Formula & Space group & Case & Method & Remark & Result & expt. \\
\hline
SrCa3Zn2N4 & Amm2 & +1.5% biaxial strain in the (001) plane, other dimensions held & HSE06@PBE & - & calculated energy gap 1.7 eV & - \\
wurtzite GaAs & P63mc & - & SCAN & - & Hill-averaged shear modulus GH 46.61 GPa; modulus of elasticity (Hill average) 115.9 GPa; stiffness matrix element C11 143.3 GPa; stiffness matrix element C12 48.66 GPa; stiffness matrix element C13 31.59 GPa & GaAs (F-43m): shear modulus 46.6 GPa; GaAs (zincblende, F-43m): Young's modulus 120 GPa \\
ordered MoS1.5Se0.5 & Pmc21, No. 26 & - & PBE+D3(BJ) & - & atomic volume 18 Å³ per atom & - \\
intermetallic Zn3In2 & R-3m, No. 166 & - & GGA-PBE & - & ρλ product along [001] 11.27 10⁻¹⁶ Ω m² & - \\
ordered Ta0.5Nb0.5N & P-6m2, No. 187 & P-6m2 site ordering, fraction of unlike pairs = 25% & DFT-LDA & - & N(E) within ~0.4 eV of EF 0.099 states/eV per atom & - \\
HfWN2 & P-6m2 & - & SevenNet-0 (machine-learned potential) & - & bulk modulus B0 286 GPa & - \\
cesium silver yttrium chloride Cs2AgYCl6 & Fm-3m, No. 225 & - & GGA-PBE & - & hole effective mass mh* harmonically averaged over directions 0.949 m₀ & - \\
Mo2VReS8 & Pmm2 & - & DFT-LDA & - & N(E) within ~0.4 eV of EF 0.384 states/eV per atom & - \\
intermetallic CoAgAl2 & P4/mmm, No. 123 & - & DFT-LDA & - & atomic volume 13 Å³ per atom & - \\
kappa-carbide Fe3AlC & - & - & TPSS & - & N(E) within ~0.2 eV of EF 0.845 states/eV per atom; spin polarization ratio near the Fermi energy -14.22 %; maximum site-projected spin moment 1.256 μB & - \\
TaMo2SnSe3S5 & P3m1, No. 156 & - & r2SCAN meta-GGA & doubtful: it includes the strain energy of another functional's geometry & formation energy -0.7 eV atom⁻¹ & - \\
TaTiSiGe & Pm & - & GGA-PBE & - & calculated energy gap 0.0 eV & - \\